Computed values

When Cd2Si2PSbAs2 (C2) is calculated with DFT (r2SCAN), the lattice constant a is 12.41 Å, the lattice constant b is 5.963 Å, the lattice constant c is 5.994 Å, the density is 4.909 g/cm³, the mean distance to the nearest neighbour is 2.405 Å and the β of the conventional cell is 117.2 °. When CuAg2SnSe4 (I-4) is calculated with PET-OMat-S (machine-learned potential), the bulk modulus is 51 GPa. When BaCu2HfS4 (I222) (-2.4% uniaxial strain along [100]) is calculated with DD-RSH-CAM, the calculated smallest direct gap is 3.261 eV. We ran PET-OMat-S (machine-learned potential) on TiWMoIr (F-43m) and found that its shear modulus (Hill average) is 100.3 GPa, its Young's modulus (Hill average) is 264.6 GPa, its elastic constant C11 is 379.7 GPa, its elastic constant C12 is 176.4 GPa, its elastic constant C44 is 99.40 GPa and its Poisson's ratio (Hill average) is 0.319.